DFT results

[DFT (PBEsol)] rhombohedral trinickel carbide, +1% uniaxial deformation along [11-20]: lowest optical phonon frequency at Γ (imaginary shown as negative) = 134.7 1/cm
[HSE06 hybrid DFT] Ti3Mo in Amm2: mean density of states in a window of roughly ±0.2 eV centred on E_F = 0.954 states/eV per atom, mean Fermi speed = 3.221 10⁵ m/s
[HSE06 hybrid DFT] tetragonal PdCu4 in I4/m, +1.5% uniaxial deformation along [001]: calculated bandgap energy = 0.00 eV
[r2SCAN meta-GGA] monoclinic Ga4Al2SbAs5 in C2: D_calc = 5.889 g cm⁻³, average nearest-neighbour interatomic distance = 2.603 angstrom, lattice parameter a = 7.175 angstrom, lattice constant b = 21.63 angstrom, lattice constant c = 3.013 angstrom, β (conventional cell) = 90.16 deg
[DD-PBE0] rhombohedral CaB2SiO6 in R-3: calculated minimum direct energy gap = 9.759 eV
[r2SCAN meta-GGA] rhombohedral Hf2V3Pt in R-3m, uniaxial [0001] strain of +1.5%, laterally clamped: average nearest-neighbour interatomic distance = 2.708 angstrom, shortest Hf–X distance (X in the first shell) = 2.985 angstrom, first-shell Hf bond distance (max.) = 3.325 angstrom
[WC] tetragonal CuTi2P3 in P-4m2: mean density of states in a window of roughly ±0.4 eV centred on E_F = 0.506 states/eV per atom
[PET-MAD-S 1.6 (machine-learned potential)] tetragonal BaInGa3 in I-4m2: E_f = -0.52 eV/atom
[r²SCAN+SOC] Ti2W in I4/mmm, -1.5% biaxial strain in the (001) plane: volume per atom = 16.3 Å^3/atom
[DFT (PBEsol)] luzonite-type In0.25Ga0.75P: lowest optical phonon frequency at Γ (imaginary shown as negative) = 79.51 1/cm, κ_l,avg (300 K) = 55.52 W m-1 K-1, lattice thermal conductivity (κ_xx + κ_yy + κ_zz)/3 at 300 K with one isotope per element = 58.38 W m-1 K-1
[r²SCAN+D3(BJ)] SbSeS in Cm: D_calc = 4.809 g cm⁻³, average nearest-neighbour interatomic distance = 2.421 angstrom, lattice parameter a = 11.11 angstrom, lattice constant b = 3.956 angstrom, lattice constant c = 7.854 angstrom, β (conventional cell) = 111.4 deg
[DFT (PBEsol)] PbSi2Ge2 in Cm, on the lattice of SnSi2Ge2: mean density of states in a window of roughly ±0.2 eV centred on E_F = 0.088 states/eV per atom